Simulation summary

When the hydrogen-beryllium pair (H(i)–Be(Ga)) in GaSb (charge 0, C3v symmetry, atom: the defect's H, with 1 Be and 1 Sb as neighbours) is calculated with DFT-r2SCAN, the bond angle Be-H-Sb is 180 degrees.